Simulation summary

DFT (PBEsol) predicts that Si incorporated on the Ge sublattice (site 1 of 2) in Ge1 Pd2 (P31m) (1 in 9) has a D(E) averaged from about 0.4 eV below to about 0.4 eV above E_F of 0.233 states/eV per atom.

DFT (PBEsol) gives the C3 Ti1 Zr2(001) surface (Immm) (19.5 Å film) a D(E) averaged from about 0.2 eV below to about 0.2 eV above E_F of 0.264 states/eV per atom.

PBE+D3(BJ) predicts that a two-dimensional (2D) nanosheet of S2 Se4 Sn3 (Cm) (2 layers) (remark: doubtful) has an electron affinity (EA) of 5.14 eV.

rSCAN gives the α-cobalt metal(0001) surface (P6_3/mmc) (17.8 Å film) a net spin moment of 1.73 μ_B/atom.

SevenNet-0 (machine-learned potential) predicts that the Nb1 O4 Ti1(100) surface (Cmmm) (13.2 Å film) has a surface energy of 0.79 J/m^2.

DFT (PBEsol) predicts that the Pb1 S1 Se1 Sn1(11-20) surface (R3m) (6.3 Å film) has a surface energy of 0.47 J/m^2.

LDA (VWN) predicts that the (11-20) facet of yuanjiangite (AuSn) (6.5 Å film) has a calculated electronic band gap of 0.00 eV. Measurements on bulk AuSn (B8_1, P63/mmc) find a band gap of 0 eV (a metal, no gap).

DFT (PBE) gives SnSi5C6 (P31m) an effective mass of electrons of 0.40 m₀.